crystal & space group & method & result \\
\hline
hexagonal V3Ta2Ge & P6_3/mmc, No. 194 & r²SCAN & energy of formation -0.29 eV per atom \\
hexagonal GaY3N2 & P6_3/mmc, No. 194 & r²SCAN+rVV10 & shear modulus 76 GPa; Young's modulus 187 GPa \\